Simulation summary

When Ag2InAsS4 [Ama2, orthorhombic] is calculated with r2SCAN, the hole mass (harmonic mean over directions) is 0.620 m_e.
We ran LDA on AgAlS2 [P3m1, trigonal] (+1.5% shear deformation between [1-100] and [0001]) and found that its hole mass (harmonic mean over directions) is 0.692 m_e, its energy relative to the unstrained cell is 0.255 meV/atom and its shear stress is 0.325 GPa.
We ran r²SCAN+rVV10 on C6H7FO3 [P1] (at 4 GPa) and found that its hole mass (harmonic mean over directions) is 5.014 m_e.
When KInBiH [P3m1, trigonal] is calculated with TASK, the hole mass (harmonic mean over directions) is 0.133 m_e.
We ran r2SCAN on Mg2AuInS4 [I-42m, tetragonal] (+2% (001) biaxial strain) (remark: doubtful) and found that its hole mass (harmonic mean over directions) is 0.577 m_e.
We ran LDA on Ag2HfCl6 [R-3, rhombohedral] (remark: doubtful) and found that its hole mass (harmonic mean over directions) is 1.829 m_e.
When SrMg2P2O8 [P-3, trigonal] is calculated with HSE06 (remark: doubtful), the hole mass (harmonic mean over directions) is 4.711 m_e.
We ran AM05 on BaYLiTe3 [P2_1/m, monoclinic] (at the lattice parameters of BaYLiSe3) and found that its hole mass (harmonic mean over directions) is 0.459 m_e.